Calculated properties

HISS gives Ni replacing Y in cubic Y2O3 (No. 206) (on the Y site with 6 O neighbours at a mean 2.28 Å, net spin 1 μB at charge -2 and 0 μB at charge -3, in a metastable form at charge -2) (remark: it has rearranged away from the named sites; this method missed its lab check) an E(2−/3−) - E_VBM of 6.13 eV and an E_CBM - E(2−/3−) of 0.29 eV. HISS gives interstitial Fe in α-Al2O3 (No. 167) (net spin 2 μB at charge +4 and 1 μB at charge +3) (remark: an unsure charge correction; this method missed its lab check) an E(4+/3+) - E_VBM of 0.40 eV and an E_CBM - E(4+/3+) of 9.04 eV. HSE06 on r2SCAN geometries gives an extra Co atom in amorphous ZrSiO4 (mean over cells' lowest sites) (remark: not checked against measurements; a learned potential made the glass; charge or spin leaves the guest in some cells) an E(+/0) - E_VBM of 4.62 eV. HSE06 on r2SCAN geometries gives a-SiOₓ, x = 1.5, with a single Y interstitial (mean over cells' lowest sites) (remark: not checked against measurements; the glass is a bond-switching model) an E(3+/+) - E_VBM of 0.73 eV and an E(+/0) - E_VBM of 2.65 eV. r2SCAN gives a Li–Fe defect pair (Li_i–Fe_Ga) in β-Ga2O3 (in its lowest form at each charge) (remark: not checked against measurements) an E(+/0) - E_VBM of 2.49 eV, a pressure coefficient of the (+1/0) charge transition level with respect to the valence band edge of 12 meV/GPa and a pressure coefficient of the (+1/0) transition level relative to the conduction band, as depth below the CBM of 33 meV/GPa. r2SCAN+rVV10 predicts that Si substitutional at the S site of freestanding single-layer 1T-ZrS2 (remark: depends on the cell's size; such values missed their lab check) has an E(+/0) - E_VBM of 1.36 eV, an E_CBM - E(+/0) of 0.17 eV and a vacuum-referenced (+1/0) charge transition level of -5.44 eV. G₀W₀@r2SCAN + r2SCAN relaxation energies gives Pd replacing Hf in ZrHfO4 (No. 2) (an ordered alloy) (remark: less sure for a partly filled d or f shell; a charge may not be stable; the host's gap may be too narrow; not converged with the cell's size; not checked against measurements) an E(0/−) - E_VBM of 2.41 eV and an E(−/2−) - E_VBM of 2.54 eV. HSE06 gives a La–C defect pair (La_Zr–C_O) in monoclinic ZrO2 (No. 14) (in its lowest form at each charge) (remark: its two charges lie on unlike sites or axes; not checked against measurements) an E(3+/0) - E_VBM of 3.03 eV, a pressure coefficient of the (+3/0) charge transition level with respect to the valence band edge of 12 meV/GPa and a pressure coefficient of the (+3/0) transition level relative to the conduction band, as depth below the CBM of -16 meV/GPa. HSE06 predicts that Pd on B's site in cubic BAs (F-43m) (remark: less sure for a partly filled d or f shell) has an E(+/0) - E_VBM of 0.54 eV, an E_CBM - E(+/0) of 1.29 eV, an E(0/−) - E_VBM of 1.15 eV and an E_CBM - E(0/−) of 0.67 eV. r2SCAN gives a vacancy–Mg defect pair (V_Al–Mg_Al) in w-AlN (net spin 2 μB at charge 0 and 3 μB at charge -1) (remark: the spin is unsure; may be a broken-symmetry spin state; this method missed its lab check) an E(0/−) - E_VBM of 0.84 eV and an E_CBM - E(0/−) of 4.06 eV. HSE06 on r2SCAN geometries predicts that Ni interstitial in a-MgSiO3 (mean over cells' lowest sites) (remark: not checked against measurements; a learned potential made the glass) has an E(2+/+) - E_VBM of 2.54 eV and an E(+/−) - E_VBM of 4.27 eV. HSE06 gives Pb replacing Si in HfSiO4 (No. 141) (remark: spin-orbit coupling matters here, and is left out; a charge may not be stable; the carriers may be the host's own; the host's gap may be too narrow) an E(4+/3+) - E_VBM of 0.26 eV and an E_CBM - E(4+/3+) of 6.99 eV. rev-vdW-DF2 predicts that Fe substituting for Mo adjacent to V_Se in free-standing monolayer 2H-MoSe2 (remark: its spin or shape changed in this method; such values missed their lab check) has an E(−/2−) - E_VBM of 2.43 eV, an E_CBM - E(−/2−) of -0.94 eV and a vacuum-referenced (-1/-2) charge transition level of -3.10 eV. DD-r2SCAN predicts that a Sb–In defect pair (Sb_Sn–In_Sn) in rutile SnO2 (No. 136) (in its lowest form at each charge) (remark: not checked against measurements) has an E(+/0) - E_VBM of 0.89 eV, a pressure coefficient of the (+1/0) charge transition level with respect to the valence band edge of -7 meV/GPa and a pressure coefficient of the (+1/0) transition level relative to the conduction band, as depth below the CBM of 60 meV/GPa. r2SCAN with HSE06 band edges predicts that Ce replacing Ga in CuAu-ordered AlGaAs2 (an ordered alloy) (remark: less sure for a partly filled d or f shell; not checked against measurements) has an E(+/0) - E_VBM of 0.14 eV and an E_CBM - E(+/0) of 1.70 eV. r2SCAN+rVV10 with HSE06 band edges + a hydrogenic model with r2SCAN's band mass gives interstitial B in rock-salt PbSe (Fm-3m) (remark: a lower state may be missing; spin-orbit coupling matters here, and is left out; this method missed its lab check) an E(+/0) - E_VBM of 0.72 eV and an E_CBM - E(+/0) of 0.00 eV. HSE06 gives I replacing Se in As2Se3 (No. 12) (on the 4i site with 3 As neighbours at a mean 2.58 Å) (remark: this method missed its lab check) an E(+/−) - E_VBM of 0.78 eV and an E_CBM - E(+/−) of 0.25 eV. DD-PBE0 on r2SCAN geometries predicts that an extra silver atom in a borosilicate glass with four B to 15 Si atoms (mean over cells' lowest sites) (remark: not checked against measurements; the glass is a bond-switching model) has an E(+/0) - E_VBM of 6.81 eV and an E(0/−) - E_VBM of 8.55 eV. r2SCAN+rVV10 gives intralayer interstitial Nb in free-standing monolayer MoS2 (2H phase) (remark: the same atoms are lower as another defect; such values missed their lab check) an E(2+/+) - E_VBM of -0.65 eV, an E_CBM - E(2+/+) of 2.42 eV, a vacuum-referenced (+2/+1) charge transition level of -6.81 eV, an E(+/0) - E_VBM of 0.20 eV, an E_CBM - E(+/0) of 1.56 eV and a vacuum-referenced (+1/0) charge transition level of -5.96 eV. r2SCAN gives C on N's site next to C on N's site in beta-Si3N4 (P63/m) (in its lowest form at each charge) (remark: the pair may not be bound; its two charges lie on unlike sites or axes; not checked against measurements) an E(0/2−) - E_VBM of 2.66 eV, a pressure coefficient of the (0/-2) charge transition level with respect to the valence band edge of 11 meV/GPa and a pressure coefficient of the (0/-2) transition level relative to the conduction band, as depth below the CBM of 3 meV/GPa. r2SCAN+rVV10 + SOC gives Mn_Mo + H adatom pair in a suspended 2H-MoTe2 monolayer (remark: the same atoms are lower as another defect; such values missed their lab check) an E(−/2−) - E_VBM of 1.60 eV, an E_CBM - E(−/2−) of -0.56 eV and a vacuum-referenced (-1/-2) charge transition level of -3.34 eV. r2SCAN with HSE06 band edges + a polaron self-interaction correction gives Gd replacing Ti in tetragonal TiBaO3 (remark: the perfect host is probably unstable at 0 K; the carriers may be the host's own; a charge may not be stable; the host's gap is unsure; the carriers probably lie mostly on the host's atoms; this method missed its lab check; 4f levels left out) an E(+/0) - E_VBM of 0.28 eV and an E_CBM - E(+/0) of 3.03 eV. r2SCAN predicts that a vacancy of P in zinc-blende GaP (F-43m) (net spin 1 μB at charge -2 and 0 μB at charge -3) (remark: one charge is never the lowest (negative U); the same atoms are lower as another defect; this method missed its lab check) has an E(2−/3−) - E_VBM of 1.73 eV and an E_CBM - E(2−/3−) of 0.11 eV. r2SCAN+rVV10 + SOC gives As_Se in free-standing monolayer GaSe (remark: such values missed their lab check) an E(+/0) - E_VBM of -0.11 eV, an E_CBM - E(+/0) of 2.68 eV, a vacuum-referenced (+1/0) charge transition level of -6.17 eV, an E(0/−) - E_VBM of 0.91 eV, an E_CBM - E(0/−) of 1.66 eV and a vacuum-referenced (0/-1) charge transition level of -5.15 eV. DD-r2SCAN predicts that a S–Ca defect pair (S_N–Ca_Ga) in wurtzite GaN (No. 186) (in its lowest form at each charge) (remark: not checked against measurements) has an E(+/0) - E_VBM of 0.59 eV, a pressure coefficient of the (+1/0) charge transition level with respect to the valence band edge of -3 meV/GPa and a pressure coefficient of the (+1/0) transition level relative to the conduction band, as depth below the CBM of 40 meV/GPa. HSE06 gives a vacancy–Ge defect pair (V_C–Ge_Si) in 4H-SiC (No. 186) (in its lowest form at each charge) (remark: not checked against measurements) an E(+/0) - E_VBM of 1.73 eV, a pressure coefficient of the (+1/0) charge transition level with respect to the valence band edge of -4 meV/GPa and a pressure coefficient of the (+1/0) transition level relative to the conduction band, as depth below the CBM of 7 meV/GPa. G₀W₀@r2SCAN + r2SCAN relaxation energies gives interstitial Au in cubic Sc2O3 (No. 206) (remark: a lower state may be missing; spin-orbit coupling matters here, and is left out; less sure for a partly filled d or f shell; the host's gap may be too narrow; not converged with the cell's size; not checked against measurements) an E(2+/+) - E_VBM of 1.58 eV and an E(+/−) - E_VBM of 4.14 eV. PBEsol on r2SCAN geometries gives Mo interstitial in a-Y2O3 (mean over cells' lowest sites) (remark: not checked against measurements; a learned potential made the glass; this method may prefer other sites; an electronic state is unsure) an E(2+/+) - E_VBM of 2.77 eV. G₀W₀@r2SCAN + r2SCAN relaxation energies gives Na replacing Ge in zinc-blende GeSi (remark: not converged with the cell's size; not checked against measurements) an E(+/0) - E_VBM of 0.29 eV. r2SCAN with HSE06 band edges gives Cd on Si's site in ZrSiO4 (I41/amd) (remark: the host's gap may be too narrow; the carriers probably lie mostly on the host's atoms) an E(2+/+) - E_VBM of 0.88 eV, an E_CBM - E(2+/+) of 5.57 eV, an E(+/−) - E_VBM of 1.84 eV and an E_CBM - E(+/−) of 4.61 eV. HSE06 gives C on Ge's site next to N on Ge's site in diamond-cubic Ge (Fd-3m) (in its lowest form at each charge) an E(−/2−) - E_VBM of 0.46 eV, a pressure coefficient of the (-1/-2) charge transition level with respect to the valence band edge of 156 meV/GPa and a pressure coefficient of the (-1/-2) transition level relative to the conduction band, as depth below the CBM of -104 meV/GPa. HSE06 gives interstitial Fe in monoclinic HfO2 (No. 14) (net spin 2 μB at charge 0 and 1 μB at charge -1) an E(0/−) - E_VBM of 5.12 eV and an E_CBM - E(0/−) of 0.60 eV.